Calculated properties

We ran PBEsol ΔSCF on r2SCAN+rVV10 geometries on a Hf atom (bonded to 4 Cl, and to 2 O of the surface) of intact adsorbed HfCl4 on pristine monoclinic ZrO$_2$($\bar{1}$11) (coverage 0.75 × 10¹⁴ cm⁻²) (remark: not checked against measurements; partly dissociated, with a bond stretched by over 18%; less sure for a transition metal in a compound) and found that its Hf 4f7/2 XPS peak shift in binding energy, referenced to Hf with 4 bonded Cl neighbours in HfCl$_4$ vapour is -2.18 eV.

When gaseous LaCl2(NMe2) (name: dichloro(dimethylamido)lanthanum) is calculated with ωB97M-V//ωB97X-D3(BJ) (remark: not checked against measurements), the IE_v is 8.39 eV, the AIE is 7.60 eV, the vertical first electron affinity is 0.74 eV, the adiabatic electron affinity (AEA) is 0.87 eV and the vertical detachment energy (VDE) of the anion is 0.98 eV.

We ran r2SCAN meta-GGA on interstitial H near the interface of pseudomorphic Si on Si0.75Ge0.25(001) (1.3 Å into the Si from interface 1, bonded to 2 Si at charge +1, bonded to 1 Si at charge -1) (remark: one site in one model; the same calculation in HSE06 missed its lab check) and found that its U_eff (q = 0) is -0.08 eV.

When As dopant on the N sublattice at the (10$\bar{1}$0)-plane 180° domain wall in wurtzite AlN (IDB* (zigzag) domain wall, total defect charge q = 0, one per 93 Å² of wall area, no bowing or kinks during wall motion) is calculated with r2SCAN+rVV10 (remark: not checked against measurements), the migration barrier for the domain-wall step through the defect, easier direction is 3.293 eV, the activation energy for the domain wall to step through the defect (harder direction) is 3.333 eV, the overall energy barrier for the domain wall to pass the defect, easier direction is 3.436 eV, the E$_a$ for domain-wall motion past the defect (overall, hard direction) is 3.476 eV and the domain-wall motion barrier without the defect, for the same wall area is 3.109 eV.

We ran ωB97M-V//ωB97X-D3(BJ) on the gas-phase abstraction In(CH3)3 + Cl → In(CH2)(CH3)2 + HCl (remark: this method missed its lab check on activation energies; the saddle lies below the separated products) and found that its enthalpy of activation at 298 K (doublet pathway, from separated reactants) is -31.9 kJ mol⁻¹.

When Mo on S's site beside a vacancy of S in the same plane in free-standing monolayer 2H-MoS2 is calculated with HSE06 hybrid DFT (remark: not checked against measurements), the E^f[X⁰] with bcc Mo and α-S as reference states is 7.49 eV, the neutral defect formation energy (Mo-rich) is 4.57 eV and the neutral defect formation energy (S-rich) is 10.41 eV.

We ran r2SCAN+rVV10 on pseudomorphic Co on Zn(0001) and found that its equibiaxial mismatch strain ε$_{xx}$ = ε$_{yy}$ relative to the film's own hcp (0001) (tensile > 0) is 5.3 %.

When the Br⁻ + PbBr⁺ ion-pair channel of gas-phase PbBr$_2$ under electron impact is calculated with r2SCAN-D4//ωB97X-D3(BJ) (remark: not checked against measurements), the reaction threshold energy from thermochemistry at 0 K is 7.02 eV.

When wurtzite Al$_{0.75}$Sc$_{0.25}$N alloyed with Ca and Zr at 4.17% and 4.17% of the cation sites, respectively (cell and ions relaxed to zero stress, one Al$_{32}$Sc$_{12}$Zr$_2$Ca$_2$N$_{48}$ SQS cell, single ferroelectric domain) is calculated with r2SCAN+rVV10 (remark: this method missed its lab check), the piezoelectric strain coefficient d$_{33}$ is 18.0 pm/V, the piezoelectric strain coefficient d$_{31}$ is -6.8 pm/V, the piezoelectric strain coefficient d$_{15}$ is -3.2 pm/V and the effective thin-film piezoelectric constant d33,f, clamped in plane, along c is 10.19 pm/V.

We ran r2SCAN+rVV10 on wurtzite AlN alloyed with Sr and Si at 12.5% and 12.5% of the cation sites, respectively (fully relaxed, single Al$_{36}$Sr$_6$Si$_6$N$_{48}$ SQS) and found that its unit-cell volume per cation site is 22.47 Å^3, its axial ratio c/a is 1.603 and its mean internal coordinate u is 0.3817.

We ran CCSD(T)//ωB97X-D3(BJ) on the gas-phase reaction e + WF(OH) → OH⁺ + WF + 2e (remark: not checked against measurements; a ground state's spin is unsure) and found that its reaction threshold energy from thermochemistry at 0 K is 18.34 eV.

When the reaction MoOF4 → MoOF3* + F* on clean W(110) surface (at a gas pressure of 10 Pa, in a 1.13 nm² simulation cell) is calculated with transition-state theory on rev-vdW-DF2//r2SCAN+rVV10 (remark: this method missed its lab check on sticking probabilities; a lower path may exist; other bonds change too; the adsorbed molecule has a nearly broken bond; with estimated vibrations), the log10 of the rate constant from the adsorbed state in s⁻¹ at 250 °C is 11.6.

We ran r2SCAN on HSE06 geometries on the complex formed by carbon substituting for oxygen and carbon substituting for oxygen in α-quartz silica (charge -1, spin 1/2, about C1 symmetry, nucleus: Si with 3 O at 1.62 to 1.64 Å and 1 C at 1.80 Å, 1.8 Å from the atom with the most spin) and found that its spin density integrated over the atom's Voronoi cell is 0.026 electrons.

When the pre-reaction adduct of MoO$_2$Br$_2$ and SiH(NH$_2$)$_3$ on the gas-phase pathway to MoH(O)(OSi(NH$_2$)$_3$)Br$_2$ (singlet; second reactant: a molecular model of a hydride on nitride; surface modeled: silicon nitride) is calculated with ωB97M-V//ωB97X-D3(BJ) (remark: not checked against measurements), the H − H(separated reactants) at 298 K is -66.3 kJ mol⁻¹.

We ran optB88-vdW//rev-vdW-DF2 on atomic H adsorbed on Ru(0001) precovered with 1.3 chd per nm² (1.59 nm² cell, chd: 1,3-cyclohexadiene) (remark: the same calculation in rev-vdW-DF2 missed its lab check on clean surfaces; the search may have missed a lower arrangement of the layer; the clean surface's cell may differ in width) and found that its ΔΔE_ads vs. clean surface (positive = weaker binding) is 0.03 eV.

When a C atom (in C4H10AlO; bonded to 3 H and Al) of reacted AlMe2(OiPr) (split into C4H10AlO (on Al and Ru) and CH3 (on Ru)) on clean (110)-oriented RuAl surface (coverage 1.00 × 10¹⁴ cm⁻²) is calculated with r2SCAN ΔSCF on r2SCAN+rVV10 geometries (remark: not checked against measurements; other products may be lower), the initial-state part of the C 1s shift (relative to C bonded to 3 H and Al in gaseous AlMe2(OiPr), after adding the adsorbate-free surface's work function) is 0.60 eV.

When a pair of neutral Cl and K atoms in vacuum (energetically lowest electronic state obtained) is calculated with scalar-relativistic r2SCAN, the E(HOMO) at a distance of 1 Å is -2.46 eV, the E(HOMO) at a distance of 1.1 Å is -2.76 eV, the E(HOMO) at a distance of 1.2 Å is -2.76 eV, the E(HOMO) at a distance of 1.3 Å is -2.49 eV, the E(HOMO) at a distance of 1.4 Å is -2.65 eV and the E(HOMO) at a distance of 1.5 Å is -2.48 eV.

We ran transition-state theory with Eckart tunneling on ωB97M-V//ωB97X-D3(BJ) on the gas-phase abstraction pathway from GaF$_3$ + SiH$_3$ to GaF$_2$ + SiH$_3$F (remark: overstated, as the saddle lies below the reactants) and found that its decadic logarithm of the fraction of reactive collisions in the infinite-pressure limit at 100 °C is 0.0, its decadic logarithm of the fraction of reactive collisions in the infinite-pressure limit at 200 °C is -0.2, its decadic logarithm of the fraction of reactive collisions in the infinite-pressure limit at 300 °C is -0.6 and its decadic logarithm of the fraction of reactive collisions in the infinite-pressure limit at 400 °C is -1.0.

We ran r2SCAN+rVV10 on amorphous HfO2 with 6.7 OH per nm², after adsorbing 5.0 HF per nm² (1.20 nm² cell) (remark: a rebuilt layer, which a real surface needn't reach; one patch of a glass that a learned potential made) and found that its mean Bader charge before modification of surface O bonded to 1 H of the added atoms is -1.30 e, its q_O from Bader analysis, averaged over surface O with 1 bonded added H, after modification is -1.27 e, its ⟨d(O–Hf)⟩ of the intact back bonds before modification for surface O bonded to 1 of the added H atoms is 2.133 Å and its average backbond length to Hf after the modification for surface O bound to 1 of the added H (intact backbonds only) is 2.213 Å.

When gaseous SeS⁺ (doublet, cation of: selenium monosulfide) is calculated with ωB97X-D3(BJ), the ZPE is 0.043 eV and the harmonic vibrational frequency is 699 cm^-1.

We ran ωB97X-D3(BJ) on gaseous ZrF2Cl⁺ (singlet, cation of: chlorodifluorozirconium) and found that its ZPE is 0.151 eV.

We ran PBEsol (partly with r2SCAN force constants) + T-matrix and Boltzmann transport on an interstitial hydrogen atom in zinc-blende indium phosphide (F$\bar{4}$3m, #216) (1×10²⁰ cm⁻³ of defects in the +1 charge state, neglecting phonon-carrier scattering) (remark: the same calculation in r2SCAN missed its lab check on dopants that give free carriers; the defect's scattering is probably a little low; rough, as an atom is too loosely held to be harmonic) and found that its κ$_{lat}$(200 K) is 22.9 W/(m K), its κ$_{lat}$(400 K) is 13.6 W/(m K) and its κ$_{lat}$(600 K) is 9.49 W/(m K).

We ran RPBE//rev-vdW-DF2 on the reaction Mo(OH)* → Mo* + OH* on Si-terminated hexagonal MoSi2(10-11) (remark: the saddle has no imaginary mode on a rigid slab) and found that its forward activation barrier from the adsorbed reactant is 1.03 eV.

When *Si$_2$H$_6$ → *SiH$_3$SiH$_2$ + *H on Rh(111) predosed with chlorine to 4.0 atoms nm⁻² (surface cell area 1.01 nm²) is calculated with harmonic transition-state theory on RPBE//rev-vdW-DF2 (remark: any barrier to entering the layer is left out; the saddle is mainly another motion than the bond's breaking), the log10 of the reactive sticking probability at 300 °C, assuming no blocking by the layer is -7.2.